Formula & Space group & System & Theory & Remark & Result \\
\hline
MgNbIrNi & F-43m & Ru substituting for Ir, 1 in 8 & hybrid DFT (HSE06) & - & substitution energy 0.67 eV \\
HfS & I41md & (110) surface, 17.9 Å film & DFT (r2SCAN) & - & ionization energy 2.88 eV \\
monoclinic WMoVSe6 & No. 8 & sheet, 1-layer-thick film & rVV10 & - & electron affinity 5.23 eV \\
orthorhombic WHg2TlF6 & No. 71 & S substitutional on F (site 1 of 2), site fraction 1/18 & DFT (PBEsol) & - & density of states within about 0.4 eV of the Fermi level 0.765 states/eV per atom \\
TaCo2Cu & Fm-3m & Nb substituting for Ta, 1 in 8 & DFT (LDA) & - & density of states within about 0.4 eV of the Fermi level 0.540 states/eV per atom \\
Ruddlesden-Popper Ba2SnO4 & I4/mmm & Rh substituting for Sn, 1 in 5 & r2SCAN+D3(BJ)-ATM & - & net spin moment of the cell 1 μB; largest spin moment on one atom 0.542 μB \\
cubic ZrPdNiSn & No. 216 & (110)-oriented surface, 6.8 Å thick layer & DFT (r2SCAN) & - & density of states within about 0.2 eV of the Fermi level 0.741 states/eV per atom \\
Mg4In5Ga & P4/mmm & (101) surface, 12.8 Å film & DFT (LDA) & doubtful: the cells may differ in a second way, such as a distortion that only some of them made, so their differences needn't come from the stated change & density of states within about 0.2 eV of the Fermi level 0.462 states/eV per atom \\
orthorhombic Ag2Cu7Al3 & No. 44 & - & DFT (r2SCAN) & - & volume 13.1 Å³/atom \\
monoclinic Ta3Si5C8 & No. 6 & In substitutional on Si (site 3 of 5), site fraction 1/10 & DFT (r2SCAN) & - & substitution energy 1.15 eV \\
tetragonal Sc2ZrZn & No. 123 & (110)-oriented surface, 9.0 Å thick layer & DFT (r2SCAN) & - & work function 3.43 eV \\
Ga3P2As & Pmn21 & neutral P interstitial, 24-atom cell, from the pure elements & PBEsol+D3(BJ) & doubtful: it includes the strain energy of another functional's geometry & formation energy 2.85 eV \\